Simulation summary

[r²SCAN+rVV10] baddeleyite-type (P21/c) ZrO₂ with Ge substituting 3.12% of the cations and uncompensated vacancies on 1.56% of the O sites, stress-free, Zr₃₁GeO₆₃ SQS supercell, one configuration: mean BEC of Ge = 2.75 e, mean BEC of Zr = 5.30 e, mean BEC of O = -2.65 e
[r²SCAN+rVV10] Pca2₁ ZrO₂ with 6.25% Ge on the cation sites, (001) layer biaxially strained by -3%, one Zr₃₀Ge₂O₆₄ quasirandom cell, no configurational averaging: mean BEC of Ge = 4.49 e, mean BEC of Zr = 5.36 e, mean BEC of O = -2.65 e